First-principles data

* oxygen-vacancy–hydrogen complex near the interface of an amorphous HfO2 film on amorphous In3GaZn2O8, z = 1.2 Å into amorphous In3GaZn2O8, with z = 0 at interface 1: r2SCAN (remark: one site in one model; the defect moves or rebonds away from this site; a lower structure may be missing; the passivant doesn't stay bonded at the defect; not checked against measurements) Eb(H) referenced to H interstitial 6.3 Å inside a-In3GaZn2O8, bound > 0, EF = midgap of a-In3GaZn2O8 -1.49 eV, Eb (positive if bound) vs. interstitial H 6.3 Å into amorphous In3GaZn2O8, EF at the conduction band minimum of amorphous In3GaZn2O8 -0.31 eV